Calculated properties

According to BLYP, CrTiC (R3m) has an average DOS within approximately ±0.4 eV of the Fermi level of 0.881 states/eV per atom.

At the HISS+SOC level, the (11-20) surface of ScInSe2 (R3m) (3.8 Å film) shows a computed direct band gap of 2.928 eV.

At the DFT (LDA) level, a (010) slab of Ca2PF (Pmmn) (6.4 Å thick) shows a surface energy γ of 1.05 J/m².

At the TASK level, a sheet of Li2H6PtO6 (P-3) (layer count 2) shows a computed direct band gap of 3.696 eV.

At the SCAN+rVV10 level, ZrTa2MoS8 (Pmm2) (remark: doubtful: a missing or small moment may come from starting with too little spin, or none) shows an average DOS within approximately ±0.4 eV of the Fermi level of 0.480 states/eV per atom and a largest local spin magnetic moment μ_spin of 0.000 μ_B.

According to DFT (LDA), a (110) slab of Hg2CdTe3 (F222) (9.0 Å thick) (remark: doubtful: it includes the strain energy of another functional's geometry) has a surface energy γ of 0.27 J/m².

According to DFT-PBEsol, Hf substituting for Ta in A15 Ta3Au (Pm-3n) (1 in 24) has an energy of substitution of -0.38 eV.

According to vdW-DF2, a (001) slab of AlTa2O6 (P4_2/mnm) (4.5 Å thick) (remark: doubtful: it includes the strain energy of another functional's geometry) has a surface energy γ of 2.57 J/m².